Calculated properties

monoclinic NbLaBa2O6 (space group C2/m, No. 12) by r²SCAN => dν/dP of the highest-wavenumber mode 6.4 cm-1/GPa, Grüneisen parameter γi of the highest-wavenumber mode 1.07, minimum phonon Gruneisen parameter with a low-frequency cutoff of 50 cm-1 0.2, bulk modulus B 129 GPa
monoclinic CdCu2SiSe2S2 (space group C2, No. 5) by r²SCAN => dν/dP of the highest-wavenumber mode 8.5 cm-1/GPa, Grüneisen parameter γi of the highest-wavenumber mode 1.30, minimum phonon Gruneisen parameter with a low-frequency cutoff of 50 cm-1 -1.9, bulk modulus B 74 GPa
monoclinic MgTi2O10P2 (space group P2_1/c, No. 14) by r²SCAN => dν/dP of the highest-wavenumber mode 5.3 cm-1/GPa, Grüneisen parameter γi of the highest-wavenumber mode 0.49, bulk modulus B 107 GPa
hexagonal Nb3MnS6 (space group P6_322, No. 182) by r²SCAN => dν/dP of the highest-wavenumber mode 3.9 cm-1/GPa, Grüneisen parameter γi of the highest-wavenumber mode 0.67, minimum phonon Gruneisen parameter with a low-frequency cutoff of 50 cm-1 0.47, bulk modulus B 71 GPa